Calculated properties

With PET-OMat-S+D3(BJ) (machine-learned potential), we obtain for a (11-20) slab of rubidium calcium chloride (space group R3c) (3.8 Å thin film) a surface energy γ of 0.36 J/m2.
Calculations on SrCaAu3Ag (space group C2) with PET-OMat-S (machine-learned potential) yield a max. Γ phonon freq. (computed cell) of 172.1 1/cm.
Calculations on In4Hf2SnO12 (space group P1) with r²SCAN yield a density of 8.036 g cm⁻³, an average nearest-neighbour interatomic distance of 2.077 Å, a lattice constant a of 6.196 Å, a lattice parameter b of 6.256 Å, a lattice constant c of 6.298 Å and a mean separation ⟨d⟩ between tin and its 6 closest neighbors of 2.102 Å.
With r²SCAN, we obtain for Cr7Ge (space group P4/mmm) (middle impurity pair) (remark: doubtful: the reference from which the result counts may be unsound) a pair interaction energy (negative = attractive) of 4.214 eV.
With HSE, we obtain for a (001) slab of lanthanum orthoantimonate (space group I41/a) (11.6 Å thin film) an average nearest-neighbour interatomic distance of 1.980 Å, a geometric slab thickness excluding atomic radii of 10.65 Å and a min. internuclear distance of 1.875 Å.
Calculations on a 2D form of Co2NiTe6 (space group P-31m) (2 monolayers) with HISS+SOC yield a calculated E_gap of 0.00 eV.
Calculations on RuSn4 (space group Ccce) with GGA-PBEsol yield an atomic volume of 22.8 Å³ per atom.
With HSE, we obtain for a neutral missing yttrium atom (3-fold site) in Y5Pd2Ag (space group Fmmm) (32-atom supercell, referenced to the pure elements) (remark: doubtful: it includes the strain energy of another functional's geometry) a formation enthalpy of 1.84 eV.
Calculations on a neutral missing platinum atom in HfFe4Pt (space group F-43m) (24-atom supercell, referenced to the pure elements) with GGA-PBEsol yield a formation enthalpy of 4.03 eV.
With mBEEF, we obtain for Pb substituting for Sr in rock-salt SrO (space group Fm-3m) (1 in 16) a substitution energy of 3.73 eV.
Calculations on palladium triphosphide (space group Im-3) with r²SCAN+rVV10 yield a density of states within about 0.4 eV of the Fermi energy of 0.380 states/eV per atom.
With r²SCAN, we obtain for PdTe (space group R3m) a density of states within about 0.2 eV of the Fermi energy of 0.427 states/eV per atom.
With r²SCAN+SOC, we obtain for PtPd6Ag (space group P4/mmm) a density of states within about 0.4 eV of the Fermi energy of 1.368 states/eV per atom.
Calculations on aluminum incorporated on the lithium sublattice in layered lithium niobite (substituted fraction x = 1/8) with HSE yield a calculated widest DOS gap near the Fermi level EF of 1.827 eV and a calculated E_gap (HOMO-LUMO) of 0.000 eV.
Calculations on the (0001) surface of Mg4Pt3 (space group R-3m) (21.2 Å film) with GAM yield a surface energy γ of 0.70 J/m2.
Calculations on NbCu2 (space group P6/mmm) with HSE yield a density of states within about 0.2 eV of the Fermi energy of 0.216 states/eV per atom and a Fermi-surface average of vF of 6.561 10⁵ m/s.
With r²SCAN, we obtain for a neutral missing cobalt atom (13-fold site) in Ce2Fe12Co5 (space group R-3m) (38-atom supercell, referenced to the pure elements) (remark: doubtful) a formation enthalpy of 2.04 eV.
With LDA, we obtain for Al5AsTe2Se2 (space group Immm) an atomic volume of 20.9 Å³ per atom.
Calculations on neutral interstitial barium in BaTl2Cr2O8 (space group R-3m) (26 atoms/cell) with r²SCAN+rVV10 yield a net spin magnetic moment per cell of 2 Bohr magnetons and a largest on-site spin moment of 0.800 Bohr magnetons.
With r²SCAN, we obtain for P substituting for As (8-fold site) in CaRh4As3 (space group P4/mmm) (1 in 12) a density of states within about 0.4 eV of the Fermi energy of 0.429 states/eV per atom.
With LDA, we obtain for a (100) slab of BaMgBiH (space group P4/nmm) (9.4 Å thin film) (remark: doubtful: it includes the strain energy of another functional's geometry) a surface energy γ of 0.65 J/m2.
With r²SCAN+D3(BJ)-ATM, we obtain for the (11-20) surface of LaAuO (space group R-3m) (10.1 Å film) a calculated E_gap of 1.00 eV.
With r²SCAN+rVV10, we obtain for chromium incorporated on the iron sublattice in cubic perovskite BaFeO3 (substituted fraction x = 1/7) a density of states within about 0.4 eV of the Fermi energy of 0.088 states/eV per atom, a spin polarisation in the vicinity of the Fermi level of 56.50 %, a net spin magnetic moment per cell of 26 Bohr magnetons and a largest on-site spin moment of 3.797 Bohr magnetons.
Calculations on a (010) slab of Hf2N2O (space group P21/m) (5.1 Å thin film) with HISS yield a calculated lowest direct band-gap energy E_dir of 2.915 eV.
Calculations on a (100) slab of Sr2IrNiO6 (space group I4/m) (10.9 Å thin film) with r²SCAN (remark: doubtful) yield a net magnetic moment μ of 0.30 μB per atom.
With r²SCAN+D3(BJ), we obtain for a 2D form of Hf2VTe6 (space group C2/m) (1 monolayer) a density of states within about 0.2 eV of the Fermi energy of 0.337 states/eV per atom, a spin polarisation in the vicinity of the Fermi level of 55.49 % and a largest on-site spin moment of 1.934 Bohr magnetons.
Calculations on vanadium monoselenide (space group Cmcm) with GGA-PBEsol yield a largest on-site spin moment of 2.068 Bohr magnetons.
Calculations on neutral silicon on the tin site (site 2 of 4) in Sn4SiGe5 (space group Cm) (30 atoms/cell) with r²SCAN yield a density of states within about 0.4 eV of the Fermi energy of 0.062 states/eV per atom.
Calculations on Zn3HgV4O14 (space group C2) with HSE yield a calculated E_gap of 3.40 eV.
With GGA-PBEsol, we obtain for neutral calcium on the gallium site in Ca2Cu3Ga (space group P63/mmc) (36 atoms/cell) a density of states within about 0.4 eV of the Fermi energy of 0.504 states/eV per atom.
With r²SCAN, we obtain for neutral interstitial sodium in K2NaInAs2 (space group C2/c) (24 atoms/cell) a maximum host-atom displacement Δr_max of 0.401 Å.
Calculations on silicon incorporated on the zinc sublattice in tetragonal ZnV2O4 (substituted fraction x = 1/4) with GGA-PBEsol (remark: not the ground state; doubtful) yield a substitution energy of -1.76 eV.